{"compound": "AgMg2AlSe4", "space_group": "Pmn21", "method": "r2SCAN+rVV10", "cell volume per atom [Å³ per atom]": 25.2}